Relaxed structures from a DFT study of the reaction AsH2* → AsH* + H* (decomposition of an adsorbed fragment; the group's H moves to a surface Ge atom that is bonded to its site, and its As atom bonds to a surface Ge atom that is bonded to its site) at neighbouring atoms of two dimers in one row (Ge-AsH2 and Ge-H) on otherwise clean Ge(001)-2×1

They can include metastable forms and reference structures, such as a clean host or a free molecule. Learned potentials proposed many of the starting structures, and made any amorphous part.

A slab (AsGe112H35), relaxed in r2SCAN+rVV10 with the first 64 atoms held:
148
Lattice="16.001 0 0 0 16.001 0 0 0 25" pbc="T T F"
H 2 0.829 6
H 6 0.829 6
H 10.001 0.829 6
H 14.001 0.829 6
H 2 3.171 6
H 6 3.171 6
H 10.001 3.171 6
H 14.001 3.171 6
H 2 4.829 6
H 6 4.829 6
H 10.001 4.829 6
H 14.001 4.829 6
H 2 7.171 6
H 6 7.171 6
H 10.001 7.171 6
H 14.001 7.171 6
H 2 8.83 6
H 6 8.83 6
H 10.001 8.83 6
H 14.001 8.83 6
H 2 11.172 6
H 6 11.172 6
H 10.001 11.172 6
H 14.001 11.172 6
H 2 12.83 6
H 6 12.83 6
H 10.001 12.83 6
H 14.001 12.83 6
H 2 15.172 6
H 6 15.172 6
H 10.001 15.172 6
H 14.001 15.172 6
Ge 2 2 7
Ge 6 2 7
Ge 10.001 2 7
Ge 14.001 2 7
Ge 2 6 7
Ge 6 6 7
Ge 10.001 6 7
Ge 14.001 6 7
Ge 2 10.001 7
Ge 6 10.001 7
Ge 10.001 10.001 7
Ge 14.001 10.001 7
Ge 2 14.001 7
Ge 6 14.001 7
Ge 10.001 14.001 7
Ge 14.001 14.001 7
Ge 0 2 8.414
Ge 4 2 8.414
Ge 8.001 2 8.414
Ge 12.001 2 8.414
Ge 0 6 8.414
Ge 4 6 8.414
Ge 8.001 6 8.414
Ge 12.001 6 8.414
Ge 0 10.001 8.414
Ge 4 10.001 8.414
Ge 8.001 10.001 8.414
Ge 12.001 10.001 8.414
Ge 0 14.001 8.414
Ge 4 14.001 8.414
Ge 8.001 14.001 8.414
Ge 12.001 14.001 8.414
Ge 7.942 0.001 9.829
Ge 12.011 0.004 9.826
Ge 15.935 0 9.825
Ge 4.054 3.997 9.817
Ge 7.981 4.001 9.82
Ge 12.063 3.999 9.82
Ge 15.987 4 9.822
Ge 4.012 8.001 9.824
Ge 7.941 8.002 9.82
Ge 12.021 8 9.819
Ge 15.939 8.002 9.823
Ge 4.065 12.003 9.821
Ge 7.993 11.997 9.834
Ge 12.061 11.999 9.826
Ge 15.991 12.003 9.824
Ge 4.017 15.999 9.829
Ge 2.028 3.999 11.144
Ge 10.028 3.988 11.135
Ge 1.968 8.003 11.146
Ge 9.979 8.013 11.134
Ge 2.035 12.006 11.144
Ge 1.966 15.999 11.144
Ge 10.042 12.009 11.165
Ge 9.973 15.99 11.155
Ge 6.018 3.984 11.316
Ge 14.031 3.993 11.324
Ge 5.974 8.011 11.324
Ge 13.972 8.007 11.329
Ge 6.026 12.014 11.329
Ge 14.032 12.014 11.323
Ge 5.975 15.987 11.337
Ge 13.966 15.999 11.33
Ge 1.996 2 12.531
Ge 10.003 2.003 12.539
Ge 1.994 6 12.532
Ge 9.997 6.004 12.496
Ge 1.997 10.004 12.532
Ge 9.976 9.983 12.542
Ge 1.997 14.002 12.541
Ge 9.969 14.007 12.552
Ge 5.99 1.993 12.789
Ge 13.995 1.999 12.793
Ge 5.957 5.992 12.754
Ge 14.009 5.996 12.773
Ge 5.985 10.011 12.784
Ge 14 10.015 12.783
Ge 6.025 13.997 12.818
Ge 13.976 14.005 12.797
Ge 8.056 5.994 14.049
Ge 8.073 1.826 14.131
Ge 0.083 1.867 14.127
Ge 3.905 2.123 14.127
Ge 11.909 2.123 14.138
Ge 3.901 5.868 14.133
Ge 11.911 5.859 14.085
Ge 0.082 6.127 14.126
Ge 0.083 9.88 14.123
Ge 3.907 10.138 14.131
Ge 8.082 10.068 14.088
Ge 11.919 10.22 14.124
Ge 3.919 13.867 14.129
Ge 11.888 13.867 14.137
Ge 0.072 14.132 14.126
Ge 8.122 14.053 14.145
Ge 9.005 3.927 14.934
Ge 0.981 3.996 14.914
Ge 3.009 8.005 14.909
Ge 11.193 8.04 14.882
Ge 0.978 12.009 14.917
Ge 3.01 15.991 14.916
Ge 10.987 15.994 14.91
Ge 8.719 8.014 15.277
Ge 8.803 12.03 15.373
Ge 3.373 3.993 15.744
Ge 11.397 4.013 15.741
Ge 0.617 8.004 15.733
Ge 3.369 12.005 15.748
Ge 0.618 15.998 15.741
Ge 8.607 15.959 15.725
Ge 11.35 12.028 15.787
H 8.083 11.986 16.739
H 6.724 7.844 17.372
As 8.199 8.071 17.668
H 8.437 6.575 17.809

A slab (AsGe112H37), relaxed in r2SCAN+rVV10 with the first 64 atoms held:
150
Lattice="16.001 0 0 0 16.001 0 0 0 25" pbc="T T F"
H 2 0.829 6
H 6 0.829 6
H 10.001 0.829 6
H 14.001 0.829 6
H 2 3.171 6
H 6 3.171 6
H 10.001 3.171 6
H 14.001 3.171 6
H 2 4.829 6
H 6 4.829 6
H 10.001 4.829 6
H 14.001 4.829 6
H 2 7.171 6
H 6 7.171 6
H 10.001 7.171 6
H 14.001 7.171 6
H 2 8.83 6
H 6 8.83 6
H 10.001 8.83 6
H 14.001 8.83 6
H 2 11.172 6
H 6 11.172 6
H 10.001 11.172 6
H 14.001 11.172 6
H 2 12.83 6
H 6 12.83 6
H 10.001 12.83 6
H 14.001 12.83 6
H 2 15.172 6
H 6 15.172 6
H 10.001 15.172 6
H 14.001 15.172 6
Ge 2 2 7
Ge 6 2 7
Ge 10.001 2 7
Ge 14.001 2 7
Ge 2 6 7
Ge 6 6 7
Ge 10.001 6 7
Ge 14.001 6 7
Ge 2 10.001 7
Ge 6 10.001 7
Ge 10.001 10.001 7
Ge 14.001 10.001 7
Ge 2 14.001 7
Ge 6 14.001 7
Ge 10.001 14.001 7
Ge 14.001 14.001 7
Ge 0 2 8.414
Ge 4 2 8.414
Ge 8.001 2 8.414
Ge 12.001 2 8.414
Ge 0 6 8.414
Ge 4 6 8.414
Ge 8.001 6 8.414
Ge 12.001 6 8.414
Ge 0 10.001 8.414
Ge 4 10.001 8.414
Ge 8.001 10.001 8.414
Ge 12.001 10.001 8.414
Ge 0 14.001 8.414
Ge 4 14.001 8.414
Ge 8.001 14.001 8.414
Ge 12.001 14.001 8.414
Ge 4.059 0.001 9.821
Ge 7.986 0.004 9.822
Ge 12.058 0.001 9.825
Ge 15.981 0 9.829
Ge 4.018 4 9.827
Ge 7.943 3.999 9.825
Ge 12.015 3.996 9.821
Ge 15.942 4 9.822
Ge 4.06 7.999 9.823
Ge 7.981 7.999 9.819
Ge 12.048 8 9.822
Ge 15.984 8.001 9.828
Ge 4.015 12.001 9.826
Ge 7.954 12.001 9.822
Ge 12.022 12.002 9.819
Ge 15.94 12.002 9.824
Ge 2.029 0 11.144
Ge 10.025 -0.001 11.147
Ge 1.97 4.001 11.144
Ge 9.976 4 11.146
Ge 2.031 8.001 11.147
Ge 10.016 8.002 11.143
Ge 1.969 12 11.147
Ge 9.987 11.998 11.141
Ge 6.027 0.007 11.321
Ge 5.976 4.006 11.335
Ge 13.973 3.995 11.323
Ge 6.026 7.993 11.327
Ge 14.017 8.006 11.325
Ge 5.983 11.996 11.321
Ge 13.974 12.007 11.33
Ge 14.022 15.994 11.338
Ge 1.999 2 12.534
Ge 10.002 2 12.544
Ge 2.001 6 12.537
Ge 9.967 5.996 12.513
Ge 2.001 10 12.54
Ge 10.005 10.001 12.504
Ge 1.999 14.002 12.535
Ge 10.036 14.004 12.512
Ge 5.996 2.001 12.791
Ge 14.003 2.001 12.792
Ge 6.016 6 12.805
Ge 14.012 5.999 12.775
Ge 5.999 10 12.781
Ge 14.001 10.002 12.788
Ge 5.986 14.003 12.77
Ge 13.982 14 12.81
Ge 3.911 1.874 14.129
Ge 11.921 1.858 14.145
Ge 0.088 2.126 14.13
Ge 8.078 2.15 14.142
Ge 0.087 5.868 14.133
Ge 8.122 5.907 14.114
Ge 11.902 6.027 14.072
Ge 3.919 6.132 14.128
Ge 3.919 9.871 14.133
Ge 8.119 9.998 14.055
Ge 11.881 10.006 14.069
Ge 0.085 10.13 14.133
Ge 0.082 13.867 14.128
Ge 8.097 13.978 14.062
Ge 3.913 14.133 14.131
Ge 11.874 14.092 14.123
Ge 9.04 0.053 14.935
Ge 3.014 4.005 14.916
Ge 10.956 3.953 14.939
Ge 0.984 8 14.919
Ge 3.018 12.001 14.917
Ge 0.985 15.995 14.914
Ge 8.696 7.975 15.32
Ge 11.197 8.013 15.331
Ge 8.785 11.991 15.326
Ge 11.279 12.028 15.313
Ge 3.377 0.004 15.744
Ge 0.621 3.996 15.745
Ge 8.574 4.032 15.74
Ge 3.378 7.998 15.744
Ge 0.628 12.002 15.745
Ge 11.422 15.976 15.739
H 11.751 7.99 16.767
H 8.219 12.014 16.755
H 11.777 11.99 16.769
H 6.448 7.953 17.161
As 7.887 8.158 17.619
H 8.067 6.666 17.853

A slab (AsGe112H35), relaxed in r2SCAN+rVV10 with the first 64 atoms held:
148
Lattice="16.001 0 0 0 16.001 0 0 0 25" pbc="T T F"
H 2 0.829 6
H 6 0.829 6
H 10.001 0.829 6
H 14.001 0.829 6
H 2 3.171 6
H 6 3.171 6
H 10.001 3.171 6
H 14.001 3.171 6
H 2 4.829 6
H 6 4.829 6
H 10.001 4.829 6
H 14.001 4.829 6
H 2 7.171 6
H 6 7.171 6
H 10.001 7.171 6
H 14.001 7.171 6
H 2 8.83 6
H 6 8.83 6
H 10.001 8.83 6
H 14.001 8.83 6
H 2 11.172 6
H 6 11.172 6
H 10.001 11.172 6
H 14.001 11.172 6
H 2 12.83 6
H 6 12.83 6
H 10.001 12.83 6
H 14.001 12.83 6
H 2 15.172 6
H 6 15.172 6
H 10.001 15.172 6
H 14.001 15.172 6
Ge 2 2 7
Ge 6 2 7
Ge 10.001 2 7
Ge 14.001 2 7
Ge 2 6 7
Ge 6 6 7
Ge 10.001 6 7
Ge 14.001 6 7
Ge 2 10.001 7
Ge 6 10.001 7
Ge 10.001 10.001 7
Ge 14.001 10.001 7
Ge 2 14.001 7
Ge 6 14.001 7
Ge 10.001 14.001 7
Ge 14.001 14.001 7
Ge 0 2 8.414
Ge 4 2 8.414
Ge 8.001 2 8.414
Ge 12.001 2 8.414
Ge 0 6 8.414
Ge 4 6 8.414
Ge 8.001 6 8.414
Ge 12.001 6 8.414
Ge 0 10.001 8.414
Ge 4 10.001 8.414
Ge 8.001 10.001 8.414
Ge 12.001 10.001 8.414
Ge 0 14.001 8.414
Ge 4 14.001 8.414
Ge 8.001 14.001 8.414
Ge 12.001 14.001 8.414
Ge 4.055 0.002 9.817
Ge 7.981 -0.001 9.821
Ge 12.062 0 9.822
Ge 15.987 0.002 9.821
Ge 4.015 4.001 9.828
Ge 7.942 4 9.829
Ge 12.011 3.995 9.825
Ge 15.935 4.001 9.825
Ge 4.064 7.999 9.822
Ge 7.991 8.004 9.833
Ge 12.06 8.002 9.826
Ge 15.99 7.999 9.825
Ge 4.013 12 9.824
Ge 7.943 12 9.821
Ge 12.022 12.002 9.818
Ge 15.94 12 9.823
Ge 2.028 0.003 11.143
Ge 10.027 0.006 11.139
Ge 1.966 4.003 11.145
Ge 2.035 7.998 11.144
Ge 1.969 11.997 11.146
Ge 9.981 11.981 11.134
Ge 9.974 4.006 11.153
Ge 10.04 7.987 11.163
Ge 6.018 0.015 11.317
Ge 14.031 0.011 11.324
Ge 5.973 4.015 11.336
Ge 13.966 4.006 11.33
Ge 6.025 7.988 11.329
Ge 14.031 7.99 11.324
Ge 5.975 11.991 11.325
Ge 13.972 11.996 11.328
Ge 1.995 2.002 12.534
Ge 10.002 1.992 12.54
Ge 1.997 6.001 12.541
Ge 1.997 9.997 12.537
Ge 9.974 10.008 12.538
Ge 1.996 14.002 12.528
Ge 9.997 13.988 12.5
Ge 9.971 5.988 12.55
Ge 5.99 2.008 12.787
Ge 13.995 2.006 12.791
Ge 6.021 6.004 12.817
Ge 13.974 6 12.8
Ge 5.984 9.991 12.784
Ge 13.997 9.99 12.781
Ge 5.959 14.01 12.757
Ge 14.013 14.008 12.773
Ge 3.906 1.879 14.129
Ge 11.908 1.897 14.135
Ge 0.08 2.135 14.129
Ge 8.07 2.178 14.131
Ge 0.072 5.869 14.123
Ge 8.119 5.946 14.135
Ge 3.917 6.136 14.132
Ge 11.887 6.154 14.141
Ge 11.912 9.8 14.118
Ge 3.909 9.864 14.136
Ge 8.082 9.931 14.085
Ge 0.078 10.123 14.123
Ge 0.087 13.876 14.123
Ge 8.057 14.008 14.055
Ge 3.898 14.134 14.131
Ge 11.917 14.162 14.089
Ge 0.981 0.007 14.913
Ge 9.007 0.079 14.932
Ge 3.009 4.011 14.917
Ge 10.984 4.027 14.908
Ge 0.973 7.994 14.916
Ge 3.009 11.996 14.91
Ge 11.199 11.983 14.882
Ge 8.727 11.985 15.262
Ge 8.794 7.966 15.378
Ge 3.372 0.008 15.744
Ge 11.401 0.008 15.738
Ge 0.617 4.005 15.741
Ge 8.605 4.047 15.724
Ge 0.616 11.998 15.733
Ge 3.364 7.996 15.75
Ge 11.348 7.993 15.791
H 8.401 12.039 16.762
H 6.308 7.873 16.942
As 7.677 8.143 17.556
H 7.886 6.663 17.842

A slab (AsGe112H37), relaxed in r2SCAN+rVV10 with the first 64 atoms held:
150
Lattice="16.001 0 0 0 16.001 0 0 0 25" pbc="T T F"
H 2 0.829 6
H 6 0.829 6
H 10.001 0.829 6
H 14.001 0.829 6
H 2 3.171 6
H 6 3.171 6
H 10.001 3.171 6
H 14.001 3.171 6
H 2 4.829 6
H 6 4.829 6
H 10.001 4.829 6
H 14.001 4.829 6
H 2 7.171 6
H 6 7.171 6
H 10.001 7.171 6
H 14.001 7.171 6
H 2 8.83 6
H 6 8.83 6
H 10.001 8.83 6
H 14.001 8.83 6
H 2 11.172 6
H 6 11.172 6
H 10.001 11.172 6
H 14.001 11.172 6
H 2 12.83 6
H 6 12.83 6
H 10.001 12.83 6
H 14.001 12.83 6
H 2 15.172 6
H 6 15.172 6
H 10.001 15.172 6
H 14.001 15.172 6
Ge 2 2 7
Ge 6 2 7
Ge 10.001 2 7
Ge 14.001 2 7
Ge 2 6 7
Ge 6 6 7
Ge 10.001 6 7
Ge 14.001 6 7
Ge 2 10.001 7
Ge 6 10.001 7
Ge 10.001 10.001 7
Ge 14.001 10.001 7
Ge 2 14.001 7
Ge 6 14.001 7
Ge 10.001 14.001 7
Ge 14.001 14.001 7
Ge 0 2 8.414
Ge 4 2 8.414
Ge 8.001 2 8.414
Ge 12.001 2 8.414
Ge 0 6 8.414
Ge 4 6 8.414
Ge 8.001 6 8.414
Ge 12.001 6 8.414
Ge 0 10.001 8.414
Ge 4 10.001 8.414
Ge 8.001 10.001 8.414
Ge 12.001 10.001 8.414
Ge 0 14.001 8.414
Ge 4 14.001 8.414
Ge 8.001 14.001 8.414
Ge 12.001 14.001 8.414
Ge 4.06 0.001 9.822
Ge 7.987 0.004 9.822
Ge 12.06 0.001 9.826
Ge 15.982 0 9.828
Ge 4.014 3.997 9.822
Ge 7.952 4.001 9.831
Ge 12.004 3.999 9.829
Ge 15.947 3.996 9.815
Ge 4.061 7.999 9.822
Ge 7.975 8 9.819
Ge 12.053 8.001 9.822
Ge 15.986 8.001 9.825
Ge 4.011 12.004 9.82
Ge 7.964 11.998 9.83
Ge 12.012 11.999 9.826
Ge 15.946 12.005 9.818
Ge 2.03 0 11.143
Ge 10.027 0 11.148
Ge 1.971 4 11.143
Ge 2.031 8.003 11.145
Ge 10.016 8.004 11.135
Ge 1.97 12.003 11.147
Ge 9.974 4.031 11.184
Ge 9.987 11.969 11.18
Ge 6.029 0.007 11.324
Ge 5.972 3.995 11.319
Ge 13.98 3.983 11.304
Ge 6.023 7.993 11.33
Ge 14.022 8.005 11.323
Ge 5.977 12.007 11.304
Ge 13.982 12.019 11.311
Ge 14.024 15.992 11.337
Ge 2.001 2 12.532
Ge 9.999 2.004 12.549
Ge 2.003 6.001 12.533
Ge 2.003 10.002 12.537
Ge 2.001 14.004 12.536
Ge 10.038 14.001 12.515
Ge 9.965 6.047 12.561
Ge 10 9.952 12.556
Ge 14.027 5.978 12.748
Ge 5.997 2.002 12.791
Ge 14.009 1.999 12.788
Ge 6.009 5.978 12.784
Ge 5.988 10.021 12.76
Ge 14.017 10.022 12.759
Ge 5.986 14.002 12.77
Ge 13.985 13.999 12.808
Ge 11.928 1.846 14.142
Ge 3.912 1.873 14.129
Ge 0.092 2.126 14.129
Ge 8.079 2.149 14.148
Ge 0.088 5.865 14.123
Ge 8.089 5.908 14.126
Ge 11.938 6.006 14.055
Ge 3.922 6.128 14.118
Ge 3.921 9.873 14.126
Ge 8.079 10.005 14.065
Ge 11.924 10.013 14.063
Ge 0.085 10.132 14.124
Ge 0.084 13.867 14.128
Ge 8.098 13.978 14.065
Ge 3.913 14.131 14.132
Ge 11.878 14.088 14.124
Ge 9.041 0.051 14.941
Ge 10.973 3.938 14.943
Ge 3.015 4.005 14.912
Ge 0.978 7.999 14.907
Ge 3.018 11.998 14.917
Ge 0.987 15.994 14.916
Ge 8.786 11.99 15.33
Ge 11.284 12.023 15.318
Ge 8.118 7.982 15.428
Ge 11.833 8.008 15.456
Ge 3.38 0.003 15.744
Ge 0.624 3.999 15.742
Ge 8.591 4.032 15.741
Ge 3.378 7.997 15.734
Ge 0.626 11.999 15.742
Ge 11.427 15.969 15.744
H 6.858 8.013 16.322
H 13.103 7.979 16.333
H 8.223 12.013 16.761
H 11.779 11.982 16.775
As 9.968 8.165 17.015
H 9.97 6.667 17.303

A slab (AsGe112H35), relaxed in r2SCAN+rVV10 with the first 64 atoms held:
148
Lattice="16.001 0 0 0 16.001 0 0 0 25" pbc="T T F"
H 2 0.829 6
H 6 0.829 6
H 10.001 0.829 6
H 14.001 0.829 6
H 2 3.171 6
H 6 3.171 6
H 10.001 3.171 6
H 14.001 3.171 6
H 2 4.829 6
H 6 4.829 6
H 10.001 4.829 6
H 14.001 4.829 6
H 2 7.171 6
H 6 7.171 6
H 10.001 7.171 6
H 14.001 7.171 6
H 2 8.83 6
H 6 8.83 6
H 10.001 8.83 6
H 14.001 8.83 6
H 2 11.172 6
H 6 11.172 6
H 10.001 11.172 6
H 14.001 11.172 6
H 2 12.83 6
H 6 12.83 6
H 10.001 12.83 6
H 14.001 12.83 6
H 2 15.172 6
H 6 15.172 6
H 10.001 15.172 6
H 14.001 15.172 6
Ge 2 2 7
Ge 6 2 7
Ge 10.001 2 7
Ge 14.001 2 7
Ge 2 6 7
Ge 6 6 7
Ge 10.001 6 7
Ge 14.001 6 7
Ge 2 10.001 7
Ge 6 10.001 7
Ge 10.001 10.001 7
Ge 14.001 10.001 7
Ge 2 14.001 7
Ge 6 14.001 7
Ge 10.001 14.001 7
Ge 14.001 14.001 7
Ge 0 2 8.414
Ge 4 2 8.414
Ge 8.001 2 8.414
Ge 12.001 2 8.414
Ge 0 6 8.414
Ge 4 6 8.414
Ge 8.001 6 8.414
Ge 12.001 6 8.414
Ge 0 10.001 8.414
Ge 4 10.001 8.414
Ge 8.001 10.001 8.414
Ge 12.001 10.001 8.414
Ge 0 14.001 8.414
Ge 4 14.001 8.414
Ge 8.001 14.001 8.414
Ge 12.001 14.001 8.414
Ge 4.06 0.002 9.82
Ge 7.988 0.003 9.824
Ge 12.058 0 9.828
Ge 15.982 0 9.827
Ge 4.013 3.997 9.82
Ge 7.951 4.002 9.831
Ge 12.005 4 9.829
Ge 15.949 3.996 9.814
Ge 4.061 7.999 9.822
Ge 7.973 8 9.82
Ge 12.05 8.001 9.826
Ge 15.986 8.001 9.825
Ge 4.012 12.004 9.819
Ge 7.963 11.998 9.83
Ge 12.013 11.999 9.828
Ge 15.947 12.005 9.816
Ge 2.03 0.001 11.142
Ge 1.971 4 11.143
Ge 2.031 8.001 11.145
Ge 10.011 8.003 11.143
Ge 1.971 12.002 11.145
Ge 9.973 4.032 11.181
Ge 9.987 11.968 11.183
Ge 10.028 15.999 11.156
Ge 6.027 0.008 11.322
Ge 5.97 3.994 11.316
Ge 13.982 3.984 11.302
Ge 6.022 7.992 11.331
Ge 14.022 8.003 11.323
Ge 5.976 12.007 11.304
Ge 13.983 12.02 11.311
Ge 14.024 15.995 11.337
Ge 2 2.001 12.532
Ge 9.998 2.008 12.546
Ge 2.002 6 12.533
Ge 2.003 10.001 12.535
Ge 2 14.003 12.533
Ge 10.027 13.99 12.53
Ge 9.966 6.048 12.569
Ge 9.993 9.956 12.569
Ge 14.029 5.977 12.748
Ge 5.996 2.002 12.79
Ge 14.008 2.002 12.787
Ge 6.004 5.974 12.782
Ge 5.985 10.022 12.757
Ge 14.023 10.023 12.756
Ge 5.982 14.005 12.768
Ge 13.987 14 12.807
Ge 3.911 1.874 14.129
Ge 11.925 1.859 14.136
Ge 0.09 2.127 14.129
Ge 8.079 2.147 14.144
Ge 0.089 5.867 14.124
Ge 8.074 5.891 14.139
Ge 11.941 6.009 14.059
Ge 3.921 6.129 14.118
Ge 3.92 9.872 14.122
Ge 8.059 10.005 14.086
Ge 11.935 10.021 14.065
Ge 0.088 10.13 14.123
Ge 0.085 13.867 14.125
Ge 8.083 13.977 14.077
Ge 3.91 14.131 14.13
Ge 11.888 14.089 14.133
Ge 9.037 0.049 14.934
Ge 10.971 3.947 14.948
Ge 3.013 4.006 14.913
Ge 0.985 7.999 14.91
Ge 3.016 11.998 14.912
Ge 0.986 15.995 14.913
Ge 8.785 11.99 15.338
Ge 8.095 7.974 15.433
Ge 11.298 12.024 15.352
Ge 11.854 8.013 15.454
Ge 3.377 0.003 15.742
Ge 0.622 3.999 15.742
Ge 3.389 7.999 15.736
Ge 0.624 11.999 15.74
Ge 11.423 15.981 15.734
Ge 8.589 4.021 15.751
H 13.129 7.982 16.33
H 8.209 12.017 16.764
As 9.96 8.16 16.996
H 9.962 6.659 17.27

A slab (AsGe112H35), relaxed in r2SCAN+rVV10 with the first 64 atoms held:
148
Lattice="16.001 0 0 0 16.001 0 0 0 25" pbc="T T F"
H 2 0.829 6
H 6 0.829 6
H 10.001 0.829 6
H 14.001 0.829 6
H 2 3.171 6
H 6 3.171 6
H 10.001 3.171 6
H 14.001 3.171 6
H 2 4.829 6
H 6 4.829 6
H 10.001 4.829 6
H 14.001 4.829 6
H 2 7.171 6
H 6 7.171 6
H 10.001 7.171 6
H 14.001 7.171 6
H 2 8.83 6
H 6 8.83 6
H 10.001 8.83 6
H 14.001 8.83 6
H 2 11.172 6
H 6 11.172 6
H 10.001 11.172 6
H 14.001 11.172 6
H 2 12.83 6
H 6 12.83 6
H 10.001 12.83 6
H 14.001 12.83 6
H 2 15.172 6
H 6 15.172 6
H 10.001 15.172 6
H 14.001 15.172 6
Ge 2 2 7
Ge 6 2 7
Ge 10.001 2 7
Ge 14.001 2 7
Ge 2 6 7
Ge 6 6 7
Ge 10.001 6 7
Ge 14.001 6 7
Ge 2 10.001 7
Ge 6 10.001 7
Ge 10.001 10.001 7
Ge 14.001 10.001 7
Ge 2 14.001 7
Ge 6 14.001 7
Ge 10.001 14.001 7
Ge 14.001 14.001 7
Ge 0 2 8.414
Ge 4 2 8.414
Ge 8.001 2 8.414
Ge 12.001 2 8.414
Ge 0 6 8.414
Ge 4 6 8.414
Ge 8.001 6 8.414
Ge 12.001 6 8.414
Ge 0 10.001 8.414
Ge 4 10.001 8.414
Ge 8.001 10.001 8.414
Ge 12.001 10.001 8.414
Ge 0 14.001 8.414
Ge 4 14.001 8.414
Ge 8.001 14.001 8.414
Ge 12.001 14.001 8.414
Ge 4.057 0.004 9.819
Ge 12.055 -0.001 9.83
Ge 15.983 0.003 9.826
Ge 4.015 4.001 9.828
Ge 7.944 3.997 9.823
Ge 12.011 3.993 9.821
Ge 15.937 3.999 9.823
Ge 4.063 7.998 9.825
Ge 7.99 8.004 9.833
Ge 12.033 8.001 9.835
Ge 15.984 7.999 9.827
Ge 4.015 12.001 9.821
Ge 7.94 12.004 9.814
Ge 12.029 12.005 9.808
Ge 15.949 12.003 9.817
Ge 7.987 15.996 9.828
Ge 2.029 0.006 11.144
Ge 1.965 4.001 11.145
Ge 9.972 3.981 11.142
Ge 2.031 7.997 11.146
Ge 1.973 12.001 11.145
Ge 9.987 11.998 11.109
Ge 10.027 0.016 11.165
Ge 10.014 7.971 11.193
Ge 6.023 0.021 11.318
Ge 14.025 0.025 11.333
Ge 5.976 4.007 11.329
Ge 13.971 3.991 11.324
Ge 6.029 7.985 11.333
Ge 14.014 7.982 11.321
Ge 5.976 12.002 11.32
Ge 13.981 12.012 11.314
Ge 1.999 2.002 12.539
Ge 2.001 6 12.54
Ge 9.983 5.956 12.55
Ge 1.998 10.001 12.532
Ge 9.966 10.031 12.509
Ge 1.997 14.004 12.528
Ge 9.988 13.972 12.508
Ge 10.026 1.996 12.56
Ge 6.014 2.01 12.796
Ge 13.971 2.012 12.819
Ge 6.03 5.99 12.814
Ge 13.995 5.987 12.791
Ge 5.972 10.002 12.773
Ge 14.037 10 12.752
Ge 5.959 14.016 12.759
Ge 14.02 14.013 12.773
Ge 3.919 1.881 14.125
Ge 0.076 2.14 14.129
Ge 8.091 2.219 14.146
Ge 8.126 5.815 14.142
Ge 0.08 5.861 14.131
Ge 11.884 5.886 14.086
Ge 3.925 6.131 14.127
Ge 3.905 9.87 14.134
Ge 8.072 10.024 14.074
Ge 11.936 9.978 14.054
Ge 0.093 10.124 14.13
Ge 0.093 13.882 14.126
Ge 8.054 14.042 14.064
Ge 3.9 14.139 14.133
Ge 11.927 14.203 14.092
Ge 11.874 1.969 14.154
Ge 0.984 0.016 14.914
Ge 9.035 0.115 14.912
Ge 3.017 4.008 14.918
Ge 0.983 7.988 14.917
Ge 3.009 12.003 14.911
Ge 11.179 12.08 14.974
Ge 8.704 7.959 15.188
Ge 11.194 7.959 15.174
Ge 8.7 12.039 15.306
Ge 11.157 3.96 15.416
Ge 3.375 0.014 15.743
Ge 11.414 0.047 15.713
Ge 0.626 3.999 15.749
Ge 3.376 7.996 15.745
Ge 0.617 12.005 15.738
Ge 8.614 4.014 15.838
H 11.905 3.994 16.767
H 8.353 12.05 16.801
As 9.979 8.151 17.308
H 9.977 6.633 17.463
